Computed values

Crystal & Symmetry & Case & Method & Remark & Result \\
\hline
Tl2HgSiSe4 & I-42m, tetragonal & under 2 GPa & HSE06 & - & change in volume -6.521 % \\
Rb3AuBr2 & Immm & - & r²SCAN & without LO-TO splitting & highest zone-center phonon 90 cm-1 \\